DFT results

3R delafossite YCuO$_{2}$ by HSE06 => computed band gap 3.96 eV; vs measured: YCuO2 (phase not stated): optical gap 3.5 eV
(10$\bar{1}$0) LaScPt$_{2}$Ge$_{2}$ surface (P$\bar{3}$m1), 15.1 Å film by BEEF-vdW => density of states within about 0.2 eV of the Fermi level 0.568 states/eV per atom